Calculated properties

* In2CuAu3Sn3 (P3m1, No. 156): vdW-DF-C09 calculated energy band gap 0.00 eV
* In3Se2S (Immm, No. 71): MS-B86bl (remark: doubtful: it includes the strain energy of another functional's geometry) heat of formation -0.33 eV/atom
* CsClF6 (R-3): DFT (LDA) harmonic mean of the directional hole effective masses 2.800 m_0
* Hf2MoC2N (Imm2, No. 44): PET-MAD-S 1.6 (machine-learned potential) cell volume per atom 11.5 Å³/atom
* SrIr2Si2 (I4/mmm, No. 139), +3% axial strain in the [100] direction: DFT-r2SCAN unit-cell edge length c 10.38 Å, density ρ 9.685 g/cm3, average nearest-neighbor distance ⟨dNN⟩ 2.562 Å, minimum distance from Ir to its nearest neighbors 2.386 Å, maximum distance from Ir to its first-shell neighbors 2.441 Å, strain averaged over the two transverse directions -0.884 %
* La2ZrSn2 (Immm, No. 71): r2SCAN+D3(BJ)-ATM DOS within ~0.2 eV of EF 0.860 states/eV per atom
* InSeO3H (P-1, No. 2): SevenNet-0 (machine-learned potential) heat of formation -0.76 eV/atom
* V2GaS4 (I41/amd): EV93 calculated energy band gap 0.00 eV